When the (010) surface of YSc2N3 (Immm) (4.7 Å film) is calculated with revPBE, the ionization potential is 2.69 eV. When the (11-20) surface of CaZn2Sb2 (P-3m1) (6.7 Å film) is calculated with DFT (PBE), the ionization potential is 4.07 eV.